According to r2SCAN-D4/SMD//B3LYP-D4, hydrolysis of the Al–O bond in the Al2O3 cluster model AlF2(H2O)-OAl(OH)2(H2O) by H2O in aqueous solution (3 further explicit waters, in pure water, hydrolysis) (remark: this method missed its lab check; the metal has fewer neighbors than in many solids, so may react far more easily than its film; the metal may hold too few waters; ωB97M-V's barriers on metals are below measured ones; forms with a further bridge, which can be much lower, were left out) has a ΔG‡ at 25 °C (maximum rise in G from the reactants or any prior minimum) of 46.2 kJ mol⁻¹ and a lg(k/s⁻¹) per bond from Eyring theory in pure H2O at 25 °C of 4.7.
According to a mean-field microkinetic model on rev-vdW-DF2 (worse than guessing on published processes), thermal ALD of CuAl2 on Al-terminated θ-CuAl2(001) from [Cu(Me-amd)]2, then AlH3(N(CH3)3) (doses: 10 Pa for 2 s then 100 Pa for 10 s, with 5 s purges, Me-amd: N,N'-dimethylacetamidinate) (remark: this model missed its lab check; growth from the precursor alone may be false; the precursor already loosens a ligand as it lands; the model has no sink for the precursor's carbon, so any that stays limits growth; saturation is unsure, as dense layers rebuild the surface; unlimited, CVD-like growth from an endless supply of gas, off the film's composition, with solid C favoured; the co-reactant alone keeps depositing its own metal) has a net Al atom uptake per ALD cycle at 300 °C of 0.00 atoms/nm², a net Cu atom uptake per ALD cycle at 300 °C of 180 atoms/nm², a net Al atom uptake per ALD cycle at 400 °C of 0.00 atoms/nm² and a net Cu atom uptake per ALD cycle at 400 °C of 11000 atoms/nm².
At the RPBE-D3//r2SCAN+rVV10 level, AlMe3 adsorbed on amorphous SiO2 with 4.1 Si-CH3 per nm² (coverage 0.69 per nm², reacted: split into AlC2H6 (on O) and CH3 (on Si), 1 Al-C bond opened) (remark: not checked against measurements; one small patch, and a learned potential made the glass; counts from the monomer, though the vapour can be largely dimers; other products may be lower) shows an E_ads for reactive adsorption from the gas phase (negative if exothermic) of -2.05 eV.
At the harmonic transition-state theory on optB88-vdW//rev-vdW-DF2 level, the reaction PF3* → PF2* + F* on Al/Ni-terminated NiAl(110) (remark: the same calculation in rev-vdW-DF2 missed its lab check on barriers) shows a log10(kf/s⁻¹) at 200 °C of 6.9, a log10(kf/s⁻¹) at 300 °C of 8.0, a log10(kf/s⁻¹) at 400 °C of 8.8, a lg(k_rev/s⁻¹) at 300 °C, site-normalised, unit coverages of 5.8 and a log10 of the probability of reaction per surface impingement from the gas at 300 °C of -0.4.